We ran DFT-HSE06 on Ba2CaS3 (#164) and found that its calculated band gap is 3.07 eV.
We ran GW (G₀W₀@PBE) on cobaltite (cobalt arsenide sulfide) and found that its calculated band gap is 1.24 eV. When it is measured, the band gap is 0.5 eV (cobaltite).
We ran DFT-PBEsol on MnFe4Pt2Ni (#10) (ordered P2/m structure) (remark: doubtful: it relaxed to a cell whose proportions differ from the given one's by over 8%) and found that its calculated band gap is 0.00 eV.
We ran PBEsol+D3 on Ga2Al5P7 (#160) ([11-20] axis strained uniaxially by -2%) and found that its calculated band gap is 1.17 eV.
When SnCdGe2As4 (P1) is calculated with DFT-HSE06, the calculated band gap is 0.00 eV.
We ran DFT-HSE06 on scheelite-type SrMoO4 (I41/a) (at 4 GPa) and found that its calculated band gap is 5.38 eV.
When Ba2Ir2Al7Sn (#10) is calculated with DFT-PBEsol, the calculated band gap is 0.00 eV.
We ran HSE06+D3(BJ) on C5H8BrIN2OTe (#2) and found that its calculated band gap is 2.87 eV.
We ran DFT-r2SCAN on Sr4In3AuN4 (I4mm) and found that its calculated band gap is 0.00 eV.
When ordered MgSe0.125Te0.875 (#25) is calculated with DFT-HSE06, the calculated band gap is 3.05 eV.
When ZrTi2Ta6 (#12) is calculated with HISS, the calculated band gap is 0.00 eV.
We ran vdW-DF3-opt2 on Cs2NbBr2I4 (#139) and found that its calculated band gap is 0.00 eV.
When ZrAuIn (#215) is calculated with DFT-HSE06, the calculated band gap is 0.00 eV.
When C10H2I2O2S2 (#14) (under 4.5 GPa) is calculated with optB88-vdW, the calculated band gap is 0.46 eV.
We ran DFT-HSE06 on K2MnFeC6N6 (#225) and found that its calculated band gap is 4.52 eV.
When Cu3AsS4 (#215) ([001] axis strained uniaxially by +2%) is calculated with DFT-HSE06, the calculated band gap is 0.00 eV. Experiment gives unstrained Cu3AsS4 (enargite, Pmn21) a band gap of 1.28 eV.
We ran vdW-DF3-opt1 on Sc3Ni2Cu (P-3m1) (-2.4% biaxial strain in the (0001) plane, other dimensions held) and found that its calculated band gap is 0.00 eV.
When V2WS4Te2 (#156) is calculated with r2SCAN+D3(BJ), the calculated band gap is 0.00 eV.
When BiAs2InSe2Te4 (#6) (-1.5% equibiaxial strain in (001)) is calculated with mTASK, the calculated band gap is 0.44 eV.
When inverse perovskite Sr3SnO is calculated with DFT-HSE06, the calculated band gap is 0.22 eV.
We ran HISS on SrCa4Ag5 (P4/mmm) (-1% biaxial strain in the (001) plane) and found that its calculated band gap is 0.00 eV.
When Ba2LaRhO6 (#12) is calculated with vdW-DF-cx, the calculated band gap is 0.00 eV.
We ran r2SCAN0 on Ba2Cu2ZnO2S2 (#139) (lattice fixed to that of Sr2Cu2ZnO2S2) and found that its calculated band gap is 3.66 eV.
When BaSrSe2O8 (#164) is calculated with DFT-HSE06, the calculated band gap is 6.02 eV.